First-principles data

Task: estimate the SevenNet-l3i5 (machine-learned potential) result for orthorhombic O6Si2Ti [#21].
Answer: formation energy per atom -2.9 eV atom⁻¹

Task: estimate the GW (G₀W₀@PBE) result for rhombohedral CaMgS2 [#166] (on the lattice of SrMgS2).
Answer: calculated E_gap 4.5 eV

Q: What does Stillinger-Weber (force field) give for rhombohedral Hg7S4Se3 [#160]?
A: The polycrystalline shear modulus in the Voigt-Reuss-Hill approximation is 21.67 GPa, the Hill-averaged Young's modulus is 58.10 GPa, the elastic modulus C11 is 91.55 GPa, the elastic modulus C12 is 47.80 GPa, the elastic modulus C13 is 43.03 GPa and the elastic modulus C33 is 95.37 GPa.

Q: What does DFT-PBEsol give for monoclinic Al5AsIn2P2Sb4 [#8] (-1% uniaxial strain along [100])?
A: The d_max from P to its first coordination shell is 2.582 Å and the mean ε_trans is 0.330 %.

Task: estimate the DFT (LDA) result for hexagonal Pt9Re [#187] (at 3 GPa).
Answer: density of states within about 0.2 eV of the Fermi energy 1.468 states/eV per atom

Task: estimate the GW (G₀W₀@PBE) result for tetragonal ordered Hf0.5Zr0.5O2 [#115] (+1% biaxial strain in the (110) plane).
Answer: calculated E_gap 5.8 eV

Task: estimate the DFT-PBEsol result for hexagonal CMo [#194].
Answer: cell volume per atom 10 Å³ per atom

Q: What does DFT-PBEsol give for Nb3AsP2 [Cm] (+1.5% biaxial strain in the (001) plane)?
A: The d_max from As to its first coordination shell is 2.622 Å and the out-of-plane strain ε⊥ for the (001) orientation is -1.255 %.

Task: estimate the DFT-PBEsol result for cubic CoFePd2 [#225] (on the lattice of FeCoNi2).
Answer: total magnetic moment per atom 1.2 μ_B/atom

Q: What does DFT (LDA) give for orthorhombic C2SiW [#31] (+2.25% biaxial strain in the (010) plane, other dimensions held)?
A: The density of states within about 0.2 eV of the Fermi energy is 0.454 states/eV per atom.

Task: estimate the MACE-MPA-0 (machine-learned potential) result for orthorhombic CsInSe [#63] (remark: without LO-TO splitting).
Answer: ω_max(Γ) 151 cm-1

Q: What does DFT-PBE give for tetragonal HgNa2O2 [#139] (+2.4% shear strain between [100] and [001])?
A: The E_strained − E_unstrained is 0.384 meV/atom and the τ is 0.313 GPa.

Q: What does B3PW91 give for Al2PSb [P-4m2]?
A: The calculated Eg (direct) is 1.673 eV.

Task: estimate the PET-OMat-S (machine-learned potential) result for trigonal Cd4Mg2S5Se [#156].
Answer: elastic modulus C44 15.77 GPa

Q: What does HSE06@PBE give for rhombohedral GaInSeTe [#160] (-1.5% biaxial strain in the (0001) plane)?
A: The calculated Eg (direct) is 1.121 eV.

Task: estimate the DFT (LDA) result for monoclinic Ge2Si [#12] (at 4 GPa).
Answer: lowest zone-center optical phonon frequency (negative if imaginary) 86.22 cm-1

Task: estimate the DFT-PBE result for HgCo2O3 [Cm].
Answer: density of states within about 0.4 eV of the Fermi energy 0.678 states/eV per atom and maximum spin magnetic moment on a single atom 2.649 Bohr magnetons

Task: estimate the MACE-MPA-0 (machine-learned potential) result for trigonal CdFMgN [#156] (at 3 GPa).
Answer: cell volume per atom 16 Å³ per atom

Q: What does DFT-PBEsol give for monoclinic ordered TaAs1.5P0.5 [#8] (+2% uniaxial strain along [001], other dimensions held) (remark: without LO-TO splitting)?
A: The ω_max(Γ) is 336 cm-1.

Task: estimate the HSE06@PBE result for trigonal Br6Cd2Zn [#164] (on the lattice of Cd2ZnCl6).
Answer: calculated Eg (direct) 4.033 eV

Q: What does DFT-PBEsol give for orthorhombic Pd3PtRu2Si3 [#38]?
A: The density of states within about 0.2 eV of the Fermi energy is 0.546 states/eV per atom.

Task: estimate the PBE+D3(BJ) result for Bi2Te3-type In2Te3 (on the lattice of Sb2Te3).
Answer: mean distance to the closest neighbouring atom 2.961 Å and mean distance between the indium site and the 6 closest atoms 3.037 Å

Task: estimate the PET-MAD-S 1.6 (machine-learned potential) result for tetragonal PbSn [#119].
Answer: formation energy per atom 0.1 eV atom⁻¹

Task: estimate the DFT (LDA) result for monoclinic Bi2Ni3Sn2 [#8] (-1% biaxial strain in the (010) plane).
Answer: calculated E_gap 0.0 eV